DFT results

Formula  Case  Method  Remark  ΔE_ads for the molecularly adsorbed state (negative = stable) [eV]
amorphous SiO2 with 4.1 OH per nm²  bis(ethylcyclopentadienyl)ruthenium adsorbed on a full inhibitor layer of butyltrihydroxysilane (bound by Si(nBu)(OH)3 + H* → SiC4H11O2* + H2O; 2.8 per nm²), 1.45 nm² cell  r2SCAN+rVV10  not checked against measurements; one patch of a glass that a learned potential made; the slab has a lower form  -0.88
NH2/NH-terminated amorphous Si3N4 (4.3 NH2/nm², 4.3 NH/nm²)  (cyclopentadienyl)tris(dimethylamido)hafnium adsorbed on a full inhibitor layer of CF3COOH (bound by CF3COOH + NH2* → C2O2F3* + NH3; 3.4 per nm²), less one molecule per cell,, 1.16 nm² of surface per supercell  r2SCAN+rVV10  not checked against measurements; one patch of a glass that a learned potential made; the slab has a lower form  -1.03
pristine W(110)  hexanethiol adsorbed, 1.13 nm² of surface per supercell  rev-vdW-DF2//r2SCAN+rVV10  this method missed its lab check on desorption  -2.02
pristine Ru(0001)  (cyclopentadienyl)tris(dimethylamido)hafnium adsorbed on a full inhibitor layer of hexafluoroacetylacetone (enol) (bound by Hhfac → C5HO2F6* + ½ H2; 2.5 per nm²), less one molecule per cell,, 1.57 nm² of surface per supercell  optB88-vdW//r2SCAN+rVV10  not checked against measurements  -2.29